Computed values

hexagonal lanthanum(III) oxide (P-3m1), point defect V_{O}, charge -2, spin 1, on the O site with 4 La at a mean 2.39 Å, about C3v symmetry, nucleus: La with 6 O at 2.37 to 2.85 Å, 3.75 Å from the atom with the most spin, mean of 3 alike / DD-PBE0 on HSE06 geometries (remark: hardly checked against measurements for such a metal; the orbital term is left out, and may be large; the isotropic part lacks core polarization) / ¹³⁹La isotropic hyperfine coupling constant 26.1 MHz / lanthanum-139 axial hyperfine parameter b (with A∥ = a + 2b) -7.12 MHz